First-principles data

crystal; symmetry; case; method; result
Hf6N5; C2/m; Li interstitial (Li_i); r2SCAN; "Li binding energy (one added atom) -3.72 eV; voltage for inserting one lithium atom -3.72 V; ΔV on adding one Li atom 8.6 Å^3; Δμ_tot of the cell upon incorporation of a single Li atom 0.00 Bohr magnetons"
Zr6CN5; C2/m; -; r2SCAN; enthalpy of formation -1.81 eV/atom
GaBiS3; Ama2; -; HSE06; theoretical bandgap energy 2.41 eV
V2In2O7; C2/m; -; r2SCAN+U (on a learned potential's structures, which DFT didn't relax again where its forces were small, with any size correction from that potential's own relaxations); lowest energy barrier for long-range migration of interstitial Cu 0.23 eV
PtCu2Y2Sr2BaO10; Cm; -; the spin-polarised Bethe-Salpeter equation (on G0W0's levels from HSE06); lowest d–d excitation energy from the Bethe–Salpeter equation 1.86 eV
TiHfN2; P4/mmm; -; r2SCAN; "calculated density 9.90 g/cm^3; signed distance to the hull of all other phases (positive above) 46 meV per atom; cohesive energy 7.04 eV/atom; density of states at the Fermi level 0.40 per eV per atom"
Ag2CuPO4; P1; Mo on Cu's site; the study of a defect (r2SCAN, against HSE06's band edges); defect formation energy (DFE) with E_F at the center of the band gap, under defect-favoring growth conditions 5.30 eV
Ir5La7; C2/m; -; r2SCAN+rVV10; enthalpy of formation -0.69 eV/atom
Rb7Na4SrCe4F24; Cmm2; -; r2SCAN+U; enthalpy of formation -3.53 eV/atom
Ca3Sn2O7; Cmc21; -; G0W0 with spin-orbit coupling; theoretical bandgap energy 5.06 eV
Ru4V3Si; Im-3m; (110) surface, slab: large; r2SCAN; "adsorption energy E_ads of H at the r2SCAN level -1.05 eV; r²SCAN adsorption energy of CO -2.528 eV; difference in adsorption energy (H minus CO) at the r2SCAN level 1.48 eV"
Bi12Rh4La; Im-3; (110) surface; r2SCAN+rVV10; surface energy per unit area 0.61 J m⁻²